When Si substituting for Ga (site 1 of 2) in GaSe (space group P-6m2) (1 in 16) is calculated with DFT-LDA (remark: doubtful), the net spin magnetic moment per cell is 0.000 μ_B and the largest local spin magnetic moment μ_spin is 0.000 μ_B.